First-principles data

orthorhombic GdNiGa<sub>2</sub> (#65) | DFT-PBE | atomic volume 18.6 A^3/atom
tetragonal Mn<sub>6</sub>SnGe (#123) | DFT-PBEsol (remark: not the ground state) | DOS within ~0.2 eV of E<sub>F</sub> 1.125 states/eV per atom | near-E<sub>F</sub> spin polarization 0.55 % | maximum spin magnetic moment on a single atom 2.107 Bohr magnetons
Hf2CoPt3Si4 (P-4m2), +4.5% biaxial strain in the (001) plane, other dimensions held | DFT-PBE | ⟨d<sub>NN</sub>⟩ 2.533 Å | shortest Hf–neighbor distance in the first coordination shell 3.077 Å | first-shell Hf bond distance (max.) 3.364 Å
cubic SnSi<sub>7</sub> (#215) | DFT-PBE | a-axis lattice constant 5.616 Å | ρ<sub>calc</sub> 2.956 g cm⁻³ | ⟨d<sub>NN</sub>⟩ 2.415 Å | shortest Sn–neighbor distance in the first coordination shell 2.547 Å | first-shell Sn bond distance (max.) 2.547 Å
orthorhombic SnGe<sub>3</sub>O<sub>8</sub> (#47) | DFT-PBE | a-axis lattice constant 2.997 Å | unit cell dimension b 6.458 Å | c lattice constant 6.508 Å | ρ<sub>calc</sub> 6.124 g cm⁻³ | ⟨d<sub>NN</sub>⟩ 1.928 Å
orthorhombic SnGe<sub>2</sub>SiO<sub>8</sub> (#65) | MACE-MPA-0+D3(BJ) (machine-learned potential) | atomic volume 9.8 A^3/atom
orthorhombic LaMn<sub>4</sub>C (#38) | DFT-PBE | atomic volume 14.0 A^3/atom
hexagonal Mg<sub>4</sub>Ga<sub>2</sub>O<sub>7</sub> (#194), at 16 GPa | DFT-PBE | theoretical band gap 3.19 eV